Simulation summary

formula, functional, remark, "G_ads (harmonic), 10 Pa, 200 °C [eV]", "G_ads (harmonic), 10 Pa, 300 °C [eV]", "G_ads (harmonic), 10 Pa, 400 °C [eV]"
adsorbed NO on Pt(111), RPBE//rev-vdW-DF2, the same calculation in rev-vdW-DF2 missed its lab check on binding energies, -0.12, 0.13, 0.38
Al(CH3)2F adsorbed on Al-terminated RuAl(100), optB88-vdW//rev-vdW-DF2, the same calculation in rev-vdW-DF2 missed its lab check on binding energies, -0.48, -0.19, 0.10
SiCl₂ on Si-terminated Mo₃Si(110), optB88-vdW//rev-vdW-DF2, the same calculation in rev-vdW-DF2 missed its lab check on binding energies, -1.00, -0.74, -0.48
adsorbed RuO₂ on Ru(0001), rev-vdW-DF2, this method missed its lab check on binding energies, -3.63, -3.35, -3.08